[optB88-vdW//r²SCAN+rVV10] amorphous SiO2 with 4.1 OH/nm², full inhibitor layer of 1,2,4-triazole (bound by triazole + OH* → C2H2N3* + H2O), 1.45 nm² cell, 3.4 molecules per nm² (remark: r2SCAN+rVV10 missed its lab check on layers' densities and losses; one patch of a glass that a learned potential made; the full layer is unfavourable at 200 °C and 100 Pa; the slab has a lower form; this layer may not form): mean reaction energy per molecule = 0.38 eV, reaction energy of putting back the most weakly held molecule = 0.50 eV
[r²SCAN+rVV10] bare W(110), full inhibitor layer of 1,3-dimethylimidazol-2-ylidene (bound by IMe → C5H7N2* + ½ H2), 1.48 nm² cell, 3.4 molecules per nm² (remark: this method missed its lab check on layers' densities and losses; the full layer is bonded otherwise than a lone molecule): mean reaction energy per molecule = -2.51 eV, reaction energy of putting back the most weakly held molecule = -1.95 eV
[RPBE//r²SCAN+rVV10] bare Ru(0001) surface, full inhibitor layer of 1-octanethiol (bound by OctSH → C8H17S* + ½ H2), 1.57 nm² cell, 5.7 molecules per nm² (remark: r2SCAN+rVV10 missed its lab check on layers' densities and losses): mean reaction energy per molecule = -0.64 eV, reaction energy of putting back the most weakly held molecule = 0.64 eV
[optB88-vdW//r²SCAN+rVV10] bare Mo(110), full inhibitor layer of FC6H4NH2 (bound by FC6H4NH2 → C6H5NF* + ½ H2), 1.54 nm² cell, 2.6 molecules per nm² (remark: r2SCAN+rVV10 missed its lab check on layers' densities and losses; the full layer is bonded otherwise than a lone molecule): mean reaction energy per molecule = -2.33 eV, reaction energy of putting back the most weakly held molecule = -1.74 eV
[optB88-vdW//r²SCAN+rVV10] amorphous HfO2 with 6.7 OH/nm², full inhibitor layer of methoxytrimethylsilane (bound by SiMe3(OMe) + H* → SiC3H9* + CH4O), 1.19 nm² cell, 2.5 molecules per nm² (remark: r2SCAN+rVV10 missed its lab check on layers' densities and losses; one patch of a glass that a learned potential made): mean reaction energy per molecule = -0.44 eV, reaction energy of putting back the most weakly held molecule = -0.32 eV
[HSE06-D3(BJ)//r²SCAN+rVV10] amorphous Al2O3 with 7.2 OH/nm², full inhibitor layer of butyltrihydroxysilane (bound by Si(nBu)(OH)3 + OH* → SiC4H11O3* + H2O), 1.11 nm² cell, 3.6 molecules per nm² (remark: r2SCAN+rVV10 missed its lab check on layers' densities and losses; one patch of a glass that a learned potential made; sensitive to the site; the slab has a lower form): mean reaction energy per molecule = -1.20 eV, reaction energy of putting back the most weakly held molecule = -1.30 eV
[rev-vdW-DF2//r²SCAN+rVV10] bare Cu(111) surface, full inhibitor layer of iodoethane (bound by EtI → C2H5* + I*), 1.48 nm² cell, 2.7 molecules per nm² (remark: r2SCAN+rVV10 missed its lab check on layers' densities and losses): mean reaction energy per molecule = -1.38 eV, reaction energy of putting back the most weakly held molecule = -1.46 eV
[optB88-vdW//r²SCAN+rVV10] a-Si3N4 slab terminated by NH2 (4.3 nm⁻²) and NH (4.3 nm⁻²), full inhibitor layer of iodoethane (bound by EtI + H* → C2H5* + HI), 1.16 nm² cell, 5.2 molecules per nm² (remark: r2SCAN+rVV10 missed its lab check on layers' densities and losses; one patch of a glass that a learned potential made; the full layer is unfavourable at 200 °C and 100 Pa; the slab has a lower form; this layer may not form): mean reaction energy per molecule = 0.17 eV, reaction energy of putting back the most weakly held molecule = 0.40 eV